Computed values

crystal	symmetry	expt.	theory	result
Ag$_{2}$SrSiSe$_{3}$S	P1	-	r2SCAN meta-GGA	refractive indices for light polarised (at θ = 53° from z and φ = 146° from x) 2.416; refractive indices for light polarised (at θ = 37° from z and φ = −29° from x) 2.589; refractive indices for light polarised (at θ = 88° from z and φ = −122° from x) 2.678
beta-NaFeO2-type lithium gallium selenide	-	-	r2SCAN meta-GGA	refractive indices for light polarised (along a) 2.316; refractive indices for light polarised (along b) 2.259; refractive indices for light polarised (along c) 2.315
Ba$_{5}$P$_{2}$OS	Cmc2$_{1}$	-	r2SCAN meta-GGA	refractive indices for light polarised (along a) 2.622; refractive indices for light polarised (along b) 2.542; refractive indices for light polarised (along c) 2.567
WZnCa$_{2}$N$_{4}$	Pmn2$_{1}$	-	r2SCAN meta-GGA	refractive indices for light polarised (along a) 2.379; refractive indices for light polarised (along b) 2.191; refractive indices for light polarised (along c) 2.290
Ga$_{3}$AsSe$_{3}$	Cm	-	r2SCAN meta-GGA	refractive indices for light polarised (at θ = 48° from z and φ = 0° from x) 2.790; refractive indices for light polarised (at θ = 42° from z and φ = 180° from x) 2.815; refractive indices for light polarised (along b) 2.851
RhGaZn$_{3}$O$_{6}$	R3m	-	r2SCAN meta-GGA	refractive indices for light polarised (across c) 2.322; refractive indices for light polarised (along c) 2.092
rubidium disulfide	P$\bar{6}$2m	-	r2SCAN meta-GGA	refractive indices for light polarised (across c) 1.667; refractive indices for light polarised (along c) 1.836
GaSeS	P1	-	r2SCAN meta-GGA	refractive indices for light polarised (at θ = 46° from z and φ = 40° from x) 2.373; refractive indices for light polarised (at θ = 83° from z and φ = 137° from x) 2.489; refractive indices for light polarised (at θ = 45° from z and φ = −127° from x) 2.993
Al$_{2}$CuAgSe$_{4}$	I$\bar{4}$2m	-	r2SCAN meta-GGA	refractive indices for light polarised (across c) 2.544; refractive indices for light polarised (along c) 2.619
lutetium calcium oxyborate	Cm	-	r2SCAN meta-GGA	refractive indices for light polarised (at θ = 27° from z and φ = 180° from x) 1.720; refractive indices for light polarised (along b) 1.752; refractive indices for light polarised (at θ = 63° from z and φ = 0° from x) 1.758
BaAg2SnSeS3	P1	-	r2SCAN meta-GGA	refractive indices for light polarised (at θ = 88° from z and φ = 47° from x) 2.388; refractive indices for light polarised (at θ = 51° from z and φ = −44° from x) 2.554; refractive indices for light polarised (at θ = 39° from z and φ = 139° from x) 2.637
Zn4Si2O7(OH)2·H2O	Imm2	refractive index 1.62 (hemimorphite, at 589 nm), refractive index 1.62 (hemimorphite, at 589 nm, single value)	r2SCAN meta-GGA	refractive indices for light polarised (along a) 1.629; refractive indices for light polarised (along b) 1.625; refractive indices for light polarised (along c) 1.650